DFT results

crystal  case  method  remark  EB(Zn 2p3/2) (adsorbate-free surface E_vac = 0, calibrated to one experimental line) [eV]
hydroxylated wurtzite ZnO(0001), with 5.6 bridging OH per nm²  Zn atom (in HOZn; bonded to O, and to 2 O of the surface) of the adsorbed product of the step O-ZnMe* + H2O → O-Zn(OH)* + CH4 (earlier: ZnMe2 binds at O-H and loses Me as CH4), coverage 0.92 per nm²  HSE06 ΔSCF on r²SCAN+rVV10 geometries  its lab check passed, but had no case like this; the slab has an unscreened polarization field; the slab's own field lowers the top's lines by roughly 0.2 eV against the substrate's; its calibration, in a metal, may not carry over; the product may have lower forms  1025.28